Calculated properties

A surface O atom (bonded to Si, and to W of the adsorbate; 0.4 Å below the adsorbate-free surface's top heavy atom) beside the adsorbed product of the step O-W(NtBu)2(NMe2)* + O3 → O-W(NtBu)2(NMeCH2-OOOH)* (earlier: W(NtBu)2(NMe2)2 binds at O-H and loses NMe2 as HNMe2) on OH-terminated α-cristobalite SiO₂(101) bearing 4.9 single Si–OH groups per square nanometer (coverage 0.61 per nm²) was studied in HSE06 ΔSCF on r2SCAN+rVV10 geometries (remark: its lab check passed, but had no case like this; the product may have lower forms), where its core-level O 1s binding energy (from the vacuum level of the adsorbate-free surface, calibrated to one measured line) equals 537.12 eV and its core-level O 1s binding-energy shift (relative to the substrate's own line) equals -0.83 eV.
Within HSE06 ΔSCF on r2SCAN+rVV10 geometries, a surface O atom (bonded to 4 Hf; 2.7 Å below the adsorbate-free surface's top heavy atom) beside intact adsorbed MoF6 on bare monoclinic HfO2(001) (coverage 0.95 per nm²) (remark: its lab check passed, but had no case like this; the surface is metastable, as it has a lower form; partly dissociated, with a bond stretched by over 18%; at best metastable, as a reacted form is lower; a bond of the surface opens) is found to have a core-level O 1s binding energy (from the vacuum level of the adsorbate-free surface, calibrated to one measured line) of 536.10 eV and a core-level O 1s binding-energy shift (relative to the substrate's own line) of 0.06 eV.